At the r2SCAN+rVV10 level, a 5-atom W cluster on α-cristobalite SiO2(101) with 4.9 Si-CH3 per nm² (remark: this method missed its lab check; reactions weren't searched for, so a lower one may exist) shows an energy difference E(surface bonds broken) − E(lowest intact form) of -1.45 eV.